First-principles data

Calculations on substitutional Zn on the C site in 4H-SiC in P63mc, no. 186 (4H crystal, h site of the C sublattice, uncharged defects, spin 2S = 2, n_def = 1×10²⁰ cm⁻³, mean over all directions) with HSE06 (partly with r²SCAN force constants) + T-matrix and Boltzmann transport (remark: the same calculation in r2SCAN missed its lab check; leaves out scattering by the defect's spin or reorientation; may not be converged in the phonon mesh; from a small supercell, whose images affect the defect strongly) yield a κL (300 K, defect mass perturbation only) of 227 W m⁻¹ K⁻¹ and a phonon thermal conductivity at 300 K with defect-induced force-constant changes but no mass difference of 170 W m⁻¹ K⁻¹.